Computed values

RuSi (space group Pm-3m), vacancy-mediated vanadium diffusion, on Si's site, paired with a vacancy of Si / optB86b-vdW on r2SCAN geometries (remark: not checked against measurements; activation energies built on it missed their lab check) / highest transition-state energy among the impurity hops, referenced to the ground-state impurity–vacancy complex: 3.67 eV